DFT results

compound	symmetry	system	functional	remark	shortest Ti–X distance (X in the first shell) [Å]	longest center-to-vertex distance in the Ti coordination polyhedron [Å]
tetragonal BaTiO3	P4mm	-2.4% biaxial strain in the (110) plane	r2SCAN meta-GGA	doubtful: two programs disagree under PBEsol	1.851	2.163
TiNbSe₄	P2/m	-	r2SCAN+D3(BJ)	-	2.550	2.563